[MACE-MPA-0 (machine-learned potential)] MgHg4S5 [P3m1], -1% uniaxial strain along [1-100]: volume = 26.2 Å³/atom
[OFR2] InAl2C [P63/mmc]: density of states within about 0.2 eV of the Fermi level = 0.130 states/eV per atom